First-principles data

[r2SCAN+rVV10//rev-vdW-DF2] the reaction Si2H6* → SiH3SiH2* + H* on Si-terminated CoSi2(111) precovered with 2.7 Me-amd per nm², 1.49 nm² cell, Me-amd: N,N'-dimethylacetamidinate (remark: the same calculation in rev-vdW-DF2 missed its lab check on clean surfaces' barriers; the layer rearranges into a lower form than its reference; the layer rearranges into a higher form than its reference, and a lower one may exist; the layer has a lower arrangement that the search missed): transition-state energy relative to the separately adsorbed products = 1.39 eV
[r2SCAN+rVV10//rev-vdW-DF2] reaction Si3H8* + Cl* → SiH3SiH2SiH2* + HCl* on Ni-terminated δ-Ni2Si(100) (axes b < a < c) precovered with 5.7 Cl per nm², 1.05 nm² cell (remark: the same calculation in rev-vdW-DF2 missed its lab check on clean surfaces' barriers; an adsorbed state may be short-lived; an adsorbate has partly split; the barrier may be too high, as the path starts above the reactants' lowest state; the layer rearranges into a higher form than its reference, and a lower one may exist; close to its periodic image, so may depend on the cell's size): transition-state energy relative to the separately adsorbed products = 1.80 eV
[r2SCAN+rVV10//rev-vdW-DF2] O₂* → 2 O* on Cl-precovered Rh(211) (5.6 Cl/nm²), 1.07 nm² cell (remark: the same calculation in rev-vdW-DF2 missed its lab check on clean surfaces' barriers; the saddle is mainly another motion than the bond's breaking; the slab's lower magnetic state isn't used): transition-state energy relative to the separately adsorbed products = 2.09 eV, TS energy shift, covered minus clean surface, gas-referenced = 0.81 eV
[RPBE//rev-vdW-DF2] reaction SiHI₂* → SiHI* + I* on Ru/Si-terminated CsCl-type RuSi(110) precovered with 14.4 Si per nm², 0.97 nm² cell (remark: the surface itself rearranges): transition-state energy relative to the separately adsorbed products = 0.58 eV